Simulation summary

r²SCAN+rVV10 with the gap of HSE06, with independent particles gives RbNaIn₂Te₄ [P4/mcc] a film's extinction coefficient k at 248 nm of 1.70 and a film's refractive index n at 248 nm of 2.79.